A defect pair of gallium at the magnesium position and nitrogen at the oxygen position (Ga_Mg–N_O) in rock-salt magnesia (charge -1, spin 1/2, about C4v symmetry, nucleus: Mg with 6 O at 2.02 to 2.11 Å, 4.24 Å from the atom with the most spin, mean of 4 alike) was studied in HSE (remark: this charge is never the stable one), where its ²⁵Mg nuclear quadrupole coupling constant equals -4.19 MHz, its electric field gradient asymmetry parameter equals 0.01, its atomic spin population (Voronoi partitioning) equals 0.008 electrons, its s-orbital spin population in the atom's PAW sphere equals 0.003 electrons and its local p-channel spin population (PAW-sphere projection) equals 0.001 electrons.